Crystal & Space group & Theory & Volume [A^3/atom] \\
\hline
LaCrS3 & Pnma & r²SCAN & 19.9 \\